Calculated properties

KGe3As3 (space group Pnma) by r2SCAN+rVV10 → elastic shear modulus 17 GPa, elastic modulus 39 GPa
Co3FeB4 (space group #6) by r2SCAN meta-GGA → elastic shear modulus 157 GPa, elastic modulus 399 GPa